Within r²SCAN+rVV10 on rescaled rev-vdW-DF2 geometries, C in place of one Ru atom 0.3 Å below the Ru(10-11) surface (C relaxes off the site) (remark: the same calculation in rev-vdW-DF2 missed its lab check on pure metals) is found to have a substitutional defect formation energy (μ_C from gaseous CH4 minus 2 H2, μ_Ru from bulk solid Ru) of 2.44 eV and a segregation energy ΔE_seg referenced to a like site 4.4 Å beneath the surface (negative values favour this site) of -2.34 eV.